crystal & symmetry & system & functional & remark & result & experiment \\
\hline
InAlAsP & Cm & - & PBEsol+D3(BJ) & - & directional harmonic mean hole mass ⟨1/m$_{h}$*⟩⁻¹ 0.220 m_0 & - \\
Sc$_{2}$TiSiO$_{7}$ & Cm & - & revTPSS & doubtful & directional harmonic mean hole mass ⟨1/m$_{h}$*⟩⁻¹ 4.629 m_0 & - \\
YSc$_{2}$InN$_{4}$ & I-4m2 & - & RPBE & - & directional harmonic mean hole mass ⟨1/m$_{h}$*⟩⁻¹ 0.344 m_0 & - \\
Hf2ZrSi3N8 & P1 & - & r2SCAN meta-GGA & - & directional harmonic mean hole mass ⟨1/m$_{h}$*⟩⁻¹ 1.615 m_0 & - \\
Li$_{3}$AgMg$_{2}$C$_{4}$O$_{12}$ & P1 & - & r2SCAN+rVV10 & doubtful & directional harmonic mean hole mass ⟨1/m$_{h}$*⟩⁻¹ 7.359 m_0 & - \\
H$_{4}$SnN$_{2}$F$_{2}$ & C2/m & 2D form, 1 monolayer & rev-vdW-DF2 & doubtful & directional harmonic mean hole mass ⟨1/m$_{h}$*⟩⁻¹ 0.872 m_0 & - \\
In$_{2}$GaAl$_{2}$P$_{5}$ & R3m & - & DFT (PBE) & - & directional harmonic mean hole mass ⟨1/m$_{h}$*⟩⁻¹ 0.239 m_0; isotropic shear modulus μ (Hill approximation) 39.79 GPa; VRH-averaged elastic modulus E 100.5 GPa; elastic stiffness c11 129.6 GPa; elastic stiffness c12 43.62 GPa & - \\
SnGe$_{2}$O$_{6}$ & C2 & - & DFT (PBEsol) & doubtful & directional harmonic mean hole mass ⟨1/m$_{h}$*⟩⁻¹ 5.259 m_0 & - \\
ZrSSe & C2/m & - & GLLB-SC & - & directional harmonic mean hole mass ⟨1/m$_{h}$*⟩⁻¹ 0.768 m_0 & - \\
W3MoSe4Te2S2 & Pm & - & PBE+D3(BJ) & - & directional harmonic mean hole mass ⟨1/m$_{h}$*⟩⁻¹ 0.924 m_0; ΔH$_{mix}$ relative to W$_{3}$MoSe$_{4}$Te$_{4}$ (Pm) and W$_{3}$MoSe$_{4}$S$_{4}$ (Pm) 11.30 meV/atom & - \\
TiSiC$_{2}$ & P3m1 & - & DFT (PBE) & - & directional harmonic mean hole mass ⟨1/m$_{h}$*⟩⁻¹ 1.685 m_0; isotropic shear modulus μ (Hill approximation) 77.60 GPa; VRH-averaged elastic modulus E 203.4 GPa; elastic stiffness c11 327.9 GPa; elastic stiffness c12 108.1 GPa & - \\
InTe & R3m & - & PBE+D3(BJ) & doubtful: the gap is so narrow that the bands may be inverted & directional harmonic mean hole mass ⟨1/m$_{h}$*⟩⁻¹ 0.071 m_0 & InTe (tetragonal, I4/mcm): hole mass = 0.26 m_e \\
ordered Sb$_{2}$Se$_{1.5}$Te$_{1.5}$ & C2/m & 2D form, 2-layer & PBE+D3(BJ) & - & directional harmonic mean hole mass ⟨1/m$_{h}$*⟩⁻¹ 0.248 m_0 & - \\
PbHgTe$_{2}$ & R3m & 2D form, 1 monolayer & r2SCAN+D3(BJ) & - & directional harmonic mean hole mass ⟨1/m$_{h}$*⟩⁻¹ 0.113 m_0 & - \\
MgZn$_{3}$Si$_{4}$N$_{8}$ & P1 & - & GLLB-SC & - & directional harmonic mean hole mass ⟨1/m$_{h}$*⟩⁻¹ 1.296 m_0 & - \\
BaSrCu$_{4}$O$_{4}$ & I-4m2 & - & PBEsol+U & - & directional harmonic mean hole mass ⟨1/m$_{h}$*⟩⁻¹ 3.485 m_0; max. Γ phonon freq. (computed cell) 591.7 cm^-1; ΔH$_{mix}$ relative to SrCu$_{2}$O$_{2}$ (I41/amd) and BaCu$_{2}$O$_{2}$ (I41/amd) 8.824 meV/atom & - \\